First-principles data

When MoTaTi (space group Cmcm) is calculated with r²SCAN, the states at the Fermi level per eV per atom of its element (Ti 3d) is 1.18, the states at the Fermi level per eV per atom of its element (Ta 5d) is 0.62 and the states at the Fermi level per eV per atom of its element (Mo 4d) is 0.72.